Simulation summary

The reaction O-[C6H15Si]* + HfCl4 → O-HfCl3* + [C6H15Si]Cl at a full inhibitor layer of butyl(dimethylamino)dimethylsilane (bound by SiMe2(nBu)(NMe2) + H* → SiC6H15* + C2H7N; 2.5 per nm²) on amorphous HfO2 with 6.7 OH per nm² (1.19 nm² cell, gas at 10 Pa) was studied in transition-state theory on r²SCAN+rVV10 (remark: not checked against measurements; one patch of a glass that a learned potential made; with estimated vibrations), where its log10 of the site-normalised net rate (s⁻¹) at 150 °C, parallel reactions not considered equals -20.3, its log10 of the site-normalised net rate (s⁻¹) at 250 °C, parallel reactions not considered equals -16.8 and its log10 of the site-normalised net rate (s⁻¹) at 350 °C, parallel reactions not considered equals -14.5.